DFT results

TiSi$_2$O$_6$ (C2, No. 5) by PBE+U (remark: doubtful: it includes the strain energy of another functional's geometry) -> E$_{mix}$ (ref. SiO$_2$ and TiO$_2$, both P3221) 3.721 meV atom⁻¹
Ti$_2$SiO$_6$ (C2, No. 5) by revPBE (remark: doubtful: it includes the strain energy of another functional's geometry) -> E$_{mix}$ (ref. SiO$_2$ and TiO$_2$, both P3221) -0.504 meV atom⁻¹